DFT results

r2SCAN run on monoclinic BaGa2MoS6 (Pc) finished: magnetic moment per atom = 0.00 μB per atom
r2SCAN run on cubic ordered Sn0.125Ge0.875 (P-43m) finished: calculated density = 5.35 g/cm^3, E_hull (compound itself excluded from the hull) = 35 meV/atom, E_coh = 3.77 eV per atom, density of states at the Fermi energy = 0.01 per eV per atom
r2SCAN+rVV10 run on cubic RhBi3 (Im-3) finished: calculated density = 10.77 g/cm^3, E_coh = 3.54 eV per atom, density of states at the Fermi energy = 0.064 per eV per atom; vs experiment: RhBi3 (Pnma): density = 11.34 g/cm³ (powder, 293 K, annealed at 250 C, immersion in CCl4)
r2SCAN run on tetragonal V9Mn12InGa2 (I4/mmm) finished: shear modulus μ = 80 GPa, Young's modulus = 188 GPa
r2SCAN run on Al2W3N6 (P63/mcm), (0001) surface finished: surface energy = 2.44 J m-2
r2SCAN run on CaMg2P2 (P-3m1), (01-12) surface finished: surface energy = 0.88 J m-2
r2SCAN+U run on orthorhombic Li3NiMnGaMo2O8 (C222) finished: B0 = 151 GPa
r2SCAN+U run on rhombohedral Fe15ScO24 (R-3) finished: maximum on-site magnetic moment = 3.99 μ_B, Js = 0.14 T, energy gain of the FM state over the most stable alternative spin configuration = -117 meV per magnetic atom
r2SCAN run on tetragonal Ru2TeO6 (P42/mnm) finished: maximum on-site magnetic moment = 0.61 μ_B, Js = 0.00 T, absolute value of the spin polarization at EF = 0.00 %, energy gain of the FM state over the most stable alternative spin configuration = -33.3 meV per magnetic atom
r2SCAN run on LiSrCuO2 (P-1) finished: calculated density = 4.62 g/cm^3, E_hull (compound itself excluded from the hull) = 44 meV/atom, E_coh = 4.53 eV per atom
r2SCAN run on orthorhombic AcRhO3 (Pnma) finished: energy liberated on incorporation of O2 = 1.81 eV per molecule, first-step gravimetric O2 capacity = 2.9 %
G0W0 with the Bethe-Salpeter equation (from r2SCAN) run on triclinic C28H2O10N28S4 (P-1) finished: theoretical Eg^opt (G0W0+BSE) = 3.59 eV, G0W0-BSE energy of the first direct exciton = 3.60 eV, theoretical excitonic binding energy entering the optical bandgap = 1.11 eV, lowest singlet exciton binding energy based on G0W0 quasiparticle energies = 1.11 eV
r2SCAN run on SrNi2C2 (Pbam) finished: calculated density = 4.90 g/cm^3, E_hull (compound itself excluded from the hull) = 102 meV/atom, E_coh = 5.31 eV per atom, density of states at the Fermi energy = 0.20 per eV per atom
r2SCAN run on monoclinic GaAlBN3 (P21) finished: theoretical band gap = 2.88 eV
r2SCAN run on tetragonal NiPd (P4/mmm) finished: maximum on-site magnetic moment = 0.92 μ_B, Js = 0.46 T, absolute value of the spin polarization at EF = 69 %, energy gain of the FM state over the most stable alternative spin configuration = 5 meV per magnetic atom
r2SCAN run on orthorhombic NiAl3SiN5 (P2221) finished: maximum on-site magnetic moment = 1.42 μ_B, Js = 0.00 T, energy gain of the FM state over the most stable alternative spin configuration = -68 meV per magnetic atom